Calculated properties

crystal	symmetry	system	theory	result
Li2HgGa	F-43m	-	r2SCAN	density 7.25 g/cm³; energy above competing phases 14 meV/atom; cohesive energy 1.98 eV/atom; states at Fermi level 0.23 per eV per atom
KTaMoO6	R3m	gap: G0W0, wavelength: 285, thickness: 500	r²SCAN with independent particles and G0W0's gap, at long wavelengths	long-wave refractive index by independent particles 2.31; long-wave birefringence by independent particles 0.084